ScI3 (R-3), +1.5% biaxial strain in the (0001) plane
functional: DFT (LDA)
remark: without LO-TO splitting
maximum zone-center phonon frequency (no LO-TO splitting): 258 cm-1

L12 NbRu3 (Pm-3m, no. 221), +2% [001] uniaxial strain
functional: DFT (r2SCAN)
remark: without LO-TO splitting
maximum zone-center phonon frequency (no LO-TO splitting): 201 cm-1

KScPo2 (P63/mmc, no. 194)
functional: DFT (r2SCAN)
remark: without LO-TO splitting
maximum zone-center phonon frequency (no LO-TO splitting): 226 cm-1

CdSnAsSb (R3m), +3% uniaxial strain along [0001]
functional: DFT (PBEsol)
remark: without LO-TO splitting
maximum zone-center phonon frequency (no LO-TO splitting): 214 cm-1

Ca4OS3 (Pmn21, no. 31)
functional: DFT (PBEsol)
remark: without LO-TO splitting
maximum zone-center phonon frequency (no LO-TO splitting): 374 cm-1

BiInF4 (C2/c)
functional: DFT (PBEsol)
remark: without LO-TO splitting
maximum zone-center phonon frequency (no LO-TO splitting): 469 cm-1

GaAl4P5 (I-4), +0.5% biaxial strain in the (110) plane
functional: DFT (PBEsol)
remark: without LO-TO splitting
maximum zone-center phonon frequency (no LO-TO splitting): 433 cm-1

Na2MgZrSe4 (P2/m), +1% biaxial strain in the (010) plane
functional: DFT (r2SCAN)
remark: without LO-TO splitting
maximum zone-center phonon frequency (no LO-TO splitting): 272 cm-1

Sr2AgAs (Fm-3m, no. 225)
functional: DFT (r2SCAN)
remark: without LO-TO splitting
maximum zone-center phonon frequency (no LO-TO splitting): 124 cm-1

GeSi5C2 (Pmm2)
functional: DFT (r2SCAN)
remark: without LO-TO splitting
maximum zone-center phonon frequency (no LO-TO splitting): 675 cm-1

cobalt distannide (CoSn2) (Fm-3m, no. 225), +0.5% equibiaxial strain in (001)
functional: DFT (r2SCAN)
remark: without LO-TO splitting
maximum zone-center phonon frequency (no LO-TO splitting): 182 cm-1

Mo2O3 (R-3c), +1.5% uniaxial strain along [11-20], other dimensions held
functional: PET-MAD-S 1.6 (machine-learned potential)
remark: without LO-TO splitting
maximum zone-center phonon frequency (no LO-TO splitting): 640 cm-1

CaMg2Ag2 (I4/mmm, no. 139), -1% equibiaxial strain in (100)
functional: hybrid DFT (HSE06)
remark: doubtful: the k-mesh, or the interpolation on it, may be too coarse; without LO-TO splitting
maximum zone-center phonon frequency (no LO-TO splitting): 263 cm-1

Ca3Zn2Ga (P4/mmm, no. 123), -0.5% equibiaxial strain in (100)
functional: DFT (PBEsol)
remark: without LO-TO splitting
maximum zone-center phonon frequency (no LO-TO splitting): 180 cm-1

CoNiAg (I4mm, no. 107)
functional: DFT (r2SCAN)
remark: without LO-TO splitting
maximum zone-center phonon frequency (no LO-TO splitting): 259 cm-1

W2SnS3Se3 (Cm, no. 8), +0.8% equibiaxial strain in (001)
functional: PET-OMat-S+D3(BJ) (machine-learned potential)
remark: without LO-TO splitting
maximum zone-center phonon frequency (no LO-TO splitting): 352 cm-1

Al2InGaAsSb3 (Amm2, no. 38)
functional: AM05
remark: without LO-TO splitting
maximum zone-center phonon frequency (no LO-TO splitting): 319 cm-1

LaAg3Si2 (Cmmm, no. 65)
functional: PET-MAD-S 1.6 (machine-learned potential)
remark: without LO-TO splitting
maximum zone-center phonon frequency (no LO-TO splitting): 253 cm-1

LaBr2I (R-3m, no. 166)
functional: vdW-DF-cx
remark: without LO-TO splitting
maximum zone-center phonon frequency (no LO-TO splitting): 177 cm-1

nickel orthogermanate (Ni2GeO4) (Fd-3m, no. 227), +2% equibiaxial strain in (001), other strain components zero
functional: hybrid DFT (HSE06)
remark: without LO-TO splitting
maximum zone-center phonon frequency (no LO-TO splitting): 733 cm-1

CeIr (P63/mmc)
functional: hybrid DFT (HSE06)
remark: without LO-TO splitting
maximum zone-center phonon frequency (no LO-TO splitting): 181 cm-1

ScRhGa (P-6m2)
functional: DFT (PBEsol)
remark: without LO-TO splitting
maximum zone-center phonon frequency (no LO-TO splitting): 248 cm-1

RuRh2Al3 (P4/mmm, no. 123)
functional: DFT (r2SCAN)
remark: without LO-TO splitting
maximum zone-center phonon frequency (no LO-TO splitting): 395 cm-1

VNO (I41md, no. 109)
functional: optB88-vdW
remark: without LO-TO splitting
maximum zone-center phonon frequency (no LO-TO splitting): 821 cm-1